PBEsol+D3(BJ) run on monoclinic Cu1 I1 Te2 (space group P21/c, monoclinic), applied [001]–[010] shear of +6.75% finished: directionally averaged hole effective mass (harmonic mean) = 0.646 m₀
PET-MAD-S 1.6 (machine-learned potential) run on SnCdO2, sheet finished: lowest optical-branch frequency at the BZ center (negative for an imaginary mode) = 109.0 cm-1
DFT-PBEsol run on monoclinic Co3 Ni3 Pd4 (space group Cm, monoclinic), -1.6% uniaxial deformation along [100] finished: density of electronic states g(E) within roughly 0.2 eV on either side of the Fermi level = 1.175 states/eV per atom, spin polarization near E_F = -74.83 %, largest on-site spin moment = 1.930 Bohr magnetons, strain energy E_s = 1.085 meV atom⁻¹, σ (uniaxial, tension positive) = -1.790 GPa
PET-OMAD-S (machine-learned potential) run on cubic PbSe (lead monoselenide) (space group Fm-3m, cubic), cell parameters taken from PbS finished: bulk elastic modulus = 77 GPa [experiment: unstrained PbSe (Fm-3m): bulk modulus = 54.1 GPa (298 K)]
PET-MAD-S 1.6+D3(BJ) (machine-learned potential) run on Ga4AlAsPSb3 (space group Cm) finished: bulk elastic modulus = 60 GPa
PBE0@PBE run on LiSbO2 (space group R-3m) finished: calculated electronic band gap = 2.09 eV
DFT-PBEsol run on cubic Ba4 O1 Se3 (space group Pm-3m, cubic) finished: calculated electronic band gap = 1.28 eV
DFT-PBEsol run on orthorhombic Co1 Ir1 Nb1 Ru1 (space group Pmmm, orthorhombic) finished: formation energy = -0.34 eV atom⁻¹
PET-OMAD-S (machine-learned potential) run on Tl3Mg (space group P63/mmc), +1.5% uniaxial strain along [11-20] finished: volume per atom = 26.5 Å³/atom
PBEsol+D3 run on rhombohedral ordered Cd0.5Zn0.5Te (space group R3m, rhombohedral) finished: bulk elastic modulus = 52 GPa
rev-vdW-DF2 run on Zr3SSe2Te3, sheet finished: formation energy = -1.16 eV atom⁻¹
DFT-PBEsol run on tetragonal ordered Sn0.5Ge0.5 (space group I-4m2, tetragonal), under an applied pressure of 2 GPa finished: cell parameter a = 5.397 Å, lattice parameter c = 3.006 Å, calculated density = 7.257 g/cm3, mean nearest-neighbour distance = 2.801 Å, minimum first-shell distance around Sn = 2.801 Å, largest Sn–ligand distance in the first coordination shell = 3.006 Å